| Crystal | Space group | Functional | Result |
|---|---|---|---|
| trigonal Ti3Mo3Al2C4 | P3m1, trigonal | PET-OMAD-S (machine-learned potential) | single-crystal elastic constant C44 144.3 GPa; Poisson's ratio νH in the Hill approximation 0.237 |
| rhombohedral GeSe | - | PET-OMAD-S (machine-learned potential) | single-crystal elastic constant C44 39.90 GPa; Poisson's ratio νH in the Hill approximation 0.234; polycrystalline longitudinal sound velocity 3.620 km/s; transverse elastic wave velocity in the polycrystal 2.134 km/s; Debye temperature from elastic constants 251.2 K |
| rhombohedral MgZnSi2O6 | R3, rhombohedral | rigid-ion Morse (force field) | single-crystal elastic constant C44 63.73 GPa; largest normal-mode wavenumber at the simulation cell's Brillouin-zone center 920.5 cm^-1; Poisson's ratio νH in the Hill approximation 0.322; polycrystalline longitudinal sound velocity 8.250 km/s; transverse elastic wave velocity in the polycrystal 4.229 km/s; Debye temperature from elastic constants 674.0 K |
| rhombohedral InAlO3 | R32, rhombohedral | MACE-MPA-0 (machine-learned potential) | single-crystal elastic constant C44 79.94 GPa; largest normal-mode wavenumber at the simulation cell's Brillouin-zone center 654.5 cm^-1; Poisson's ratio νH in the Hill approximation 0.299; polycrystalline longitudinal sound velocity 7.199 km/s; transverse elastic wave velocity in the polycrystal 3.856 km/s; Debye temperature from elastic constants 579.1 K |